According to TASK, lithium tetrafluoroborate in P3₁21 has a calculated difference between the minimum direct gap and the fundamental gap with the TASK functional of 0.02 eV.
At the TASK level, LiGaO2 in P41212 shows a calculated difference between the minimum direct gap and the fundamental gap with the TASK functional of 0.00 eV.
According to TASK, AgInGeS4 in I-4 has a calculated difference between the minimum direct gap and the fundamental gap with the TASK functional of 0.05 eV.
At the TASK level, AgBe3AlO5 in R3m shows a calculated difference between the minimum direct gap and the fundamental gap with the TASK functional of 1.03 eV.
At the TASK level, PbO2 in P-3m1 shows a calculated difference between the minimum direct gap and the fundamental gap with the TASK functional of 0.10 eV.
At the TASK level, Ca3BN3 in P4/mmm shows a calculated difference between the minimum direct gap and the fundamental gap with the TASK functional of 0.04 eV.
At the TASK level, InNaS₂ in R3̄m shows a calculated difference between the minimum direct gap and the fundamental gap with the TASK functional of 0.23 eV.
According to TASK, AuTlS₂ in P4/mbm has a calculated difference between the minimum direct gap and the fundamental gap with the TASK functional of 0.74 eV.
At the TASK level, YAgOS in P4/nmm shows a calculated difference between the minimum direct gap and the fundamental gap with the TASK functional of 0.00 eV.
At the TASK level, LiAlSi2O6 in C2/c shows a calculated difference between the minimum direct gap and the fundamental gap with the TASK functional of 0.08 eV.
According to TASK, Cs2PtI6 in Fm-3m has a calculated difference between the minimum direct gap and the fundamental gap with the TASK functional of 0.03 eV.